First-principles data

| Formula | Case | Functional | Result |
|---|---|---|---|
| epsilon-TiO | Cr atom occupying a Ti lattice site (Cr_{Ti}) (3-fold site), 1/18 substitution | MVS | D(E) averaged from about 0.4 eV below to about 0.4 eV above EF 0.227 states/eV per atom; spin polarization ratio near the Fermi energy 37.39 %; M_tot per cell 2.308 μB |
| 211 MAX phase Ti2AlC | Si atom occupying a Ti lattice site (Si_{Ti}), 1/16 substitution | r2SCAN | D(E) averaged from about 0.4 eV below to about 0.4 eV above EF 0.372 states/eV per atom |